{"compound": "ZnAl2GeN4", "space_group": "I-42m", "method": "DFT-r2SCAN", "lattice thermal conductivity along the most conductive direction at room temperature (BTE, r2SCAN) [W/m·K]": 81.85}
{"compound": "Ga2GeS", "space_group": "I-42d", "method": "r2SCAN+rVV10", "lattice thermal conductivity along the most conductive direction at room temperature (BTE, r2SCAN) [W/m·K]": 10.82}
{"compound": "In5SnSb3Te(111) surface", "space_group": "C2221", "method": "r2SCAN+rVV10", "surface energy γ [J/m2]": 0.58}
{"compound": "Ca3CdO4", "space_group": "Cmmm", "method": "DFT-r2SCAN", "mass density [g/cm^3]": 4.55, "decomposition energy ΔEd (compound minus competing phases) [meV/atom]": 1}